tetragonal Cd2Mg4Ba (space group #136) / r2SCAN / heat of formation -0.18 eV/atom
TlBi (space group I41/amd) / r²SCAN+rVV10 / heat of formation 0.03 eV/atom
orthorhombic aluminium monosulfide (space group #58) / r2SCAN / heat of formation -0.97 eV/atom
tetragonal Ga2BaLi2O2N2 (space group #84) / r2SCAN / heat of formation -1.51 eV/atom
pilsenite (Bi4Te3) (space group R-3m) / r²SCAN+D4 / heat of formation -0.20 eV/atom
orthorhombic GaBe2LiSe4 (space group #31) / r²SCAN+rVV10 / heat of formation -0.96 eV/atom
tetragonal Lu2PSe (space group #141) / r²SCAN+rVV10 / heat of formation -1.91 eV/atom
rhombohedral Cd3Hg3CsGeAs3Se12 (space group #146) / r²SCAN+rVV10 / heat of formation -0.45 eV/atom
rhombohedral Pt2PdMnO6 (space group #146) / r²SCAN+U / heat of formation -0.89 eV/atom
Hf2CO (space group P4/mmm) / r2SCAN / heat of formation -1.80 eV/atom
trigonal Y3Ge2C12 (space group #164) / rev-vdW-DF2 / heat of formation -0.27 eV/atom
rhombohedral Be4HgTe4Se (space group #160) / r2SCAN / heat of formation -0.43 eV/atom
GaSi2PO2N4 (space group P1) / r2SCAN / heat of formation -1.47 eV/atom
tetragonal BiInCo2Nb2 (space group #122) / r²SCAN+rVV10 / heat of formation -0.06 eV/atom
cubic TlCs2AsTe3 (space group #198) / r²SCAN+rVV10 / heat of formation -0.71 eV/atom
tetragonal Cr2AlGa2La3O12 (space group #142) / r2SCAN / heat of formation -2.99 eV/atom